Simulation summary

Compound; System; Theory; Remark; Common logarithm of the reaction equilibrium constant at 25 °C
the aqueous equilibrium [TaO(OH)3(H2O)2] + C2H4O2 ⇌ [Ta(C2H3O2)(OH)4(H2O)] + H2O; ligand, in any protonation state: acetate; r²SCAN-D4/SMD//B3LYP-D4 with 12 explicit outer waters; not checked against measurements, and ωB97M-V/SMD's mean absolute error on binding constants is 1.8 log units; 2.5